First-principles data

| Formula | Symmetry | Method | Volume [Å³/atom] |
|---|---|---|---|
| magnesium zinc oxide (MgZnO₂) | I-42d, No. 122 | MACE-MPA-0 (machine-learned potential) | 12.3 |